1. gas-phase dissociative electron attachment e⁻ + MoCp(OMe)2 → MoCp(OMe)⁻ + OCH3: B2GP-PLYP-D3(BJ)//ωB97X-D3(BJ) (remark: not checked against measurements; spin-contaminated; an electronic state is unsure) thermochemical reaction threshold ΔE(0 K) 3.14 eV
2. dissociative electron attachment to gas-phase TeS₂ yielding TeS⁻ + S: PBE0-D3(BJ)//ωB97X-D3(BJ) (remark: not checked against measurements) thermochemical reaction threshold ΔE(0 K) 0.60 eV